DFT results

AlZn2Ta (P4/mmm) (compare: mixture) was studied in BEEF-vdW, where its formation energy calculated with the BEEF-vdW functional equals -0.148 eV per atom, its standard deviation σ_BEEF of the formation energy E_f equals 0.042 eV per atom, its ensemble spread of the energy of decomposition into competing phases equals 27 meV/atom and its ensemble probability of stability against decomposition into its competing phases equals 7 %.
Within r2SCAN, tetragonal Mn2B (I4/mcm) is found to have a K_0 of 218 GPa.
Within r2SCAN, Hf4N3 (R3m) is found to have an average volume per atom of 13.2 Å³/atom.
Within r2SCAN, Y2MnS4 (Cmc21) is found to have an average volume per atom of 21.6 Å³/atom.
Within r2SCAN, a (010)-oriented surface of BaB4S7 (Pmn21) is found to have an E_surf of 0.40 J/m².
Within r2SCAN+U+rVV10, beta-MoFeO4 is found to have an average volume per atom of 13.6 Å³/atom.
As measured, Na2O (Fm-3m) has a cohesive energy of 210.3 kcal/mol (experimental atomization energy per formula unit). antifluorite Na2O was studied in AFQMC on cohesion (with the RPA's size correction), where its AFQMC atomization energy per atom equals 3.06 eV per atom and its correlation fraction of the cohesive energy (E_coh^corr/E_coh) equals 46 %.
As measured, NaAlSiO4 (nepheline, hexagonal, P63) has a density of 2.619 g/cm³. NaAlSiO4 (Pca21) was studied in r2SCAN+rVV10, where its ρ equals 2.58 g/cm3, its energy above the convex hull of competing phases equals -3 meV/atom and its atomisation energy per atom equals 6.01 eV per atom.